Simulation summary

Ni3Ti-type TiPt3, point defect Au_Pt (site 1 of 2), 1-in-24 replacement
functional: PBEsol
substitution energy E_sub: 0.91 eV